Computed values

crystal, symmetry, functional, remark, result
BaAl4O7, #15, r²SCAN shifted to the HSE06 gap, -, photon energy hν at the 1 per micron onset of direct absorption 6.63 eV; calculated blueshift of the absorption onset from the bandgap 1.21 eV; photon energy hν at the 10 per micron onset of direct absorption 7.52 eV; α at 589 nm (direct transitions only) 0.00 per μm; ideal solar cell efficiency for a 0.5 μm thick absorber with direct absorption only 0.0 %
YNb2O5N, #1, r2SCAN meta-GGA, -, volume 12 Å^3/atom
SrY4Si3O13, #173, r²SCAN shifted to the HSE06 gap, -, n(0) 1.80; optical dielectric constant 3.23; refractive index at a wavelength of 589 nm 1.82; optical anisotropy Δn in the long-wavelength limit 0.013; birefringence (λ = 589 nm) 0.014; Abbe number 58
Sc3Ag2Sn4, #12, r2SCAN meta-GGA, -, ρλ product along the least favorable axis 55.7 ×10⁻¹⁶ Ω m²
ScZrAu2Zn2, #164, r2SCAN meta-GGA, -, site-resolved magnetic moment (Sc) 0.20 Bohr magnetons; site-resolved magnetic moment (Zr) 0.35 Bohr magnetons
SrPu(PO4)2, C2/m, r2SCAN meta-GGA, -, formation enthalpy -3.0 eV/atom
YIr2PdB, #123, r2SCAN meta-GGA, "metallic, and in good metals electrons carry most of the heat", bulk-to-shear modulus ratio 2.58; longitudinal wave velocity 4.90 km/s; sound velocity vT (shear mode) 2.47 km/s; average elastic wave velocity vm 2.77 km/s; θ_Debye 334 K; minimum lattice thermal conductivity 0.90 W/m·K
ScInW2O8, #164, r²SCAN+U, -, bulk-to-shear modulus ratio 2.00; longitudinal wave velocity 3.56 km/s; sound velocity vT (shear mode) 1.95 km/s; average elastic wave velocity vm 2.17 km/s; θ_Debye 247 K; minimum lattice thermal conductivity 0.60 W/m·K
MgHf2Pd2, P4/mbm, r2SCAN meta-GGA, -, imaginary part of the interband dielectric function at 0.5 eV 85; imaginary part of the interband dielectric function at 0.75 eV 59; imaginary part of the interband dielectric function at 1 eV 37; imaginary part of the interband dielectric function at 1.25 eV 28; imaginary part of the interband dielectric function at 1.5 eV 22; imaginary part of the interband dielectric function at 2 eV 18
Ta2W5Mo5, #12, r2SCAN meta-GGA, -, calculated band gap Eg 0.0 eV
MnGa4, Im-3m, r2SCAN meta-GGA, -, average Mn Bader charge 0.02 e; average Ga Bader charge -0.01 e
Ag2W2O7, C2/m, r2SCAN meta-GGA, -, me* at 16° from a 0.81 m₀; electron mass 16° off the ab-plane normal 3.5 m₀; me* along b 10 m₀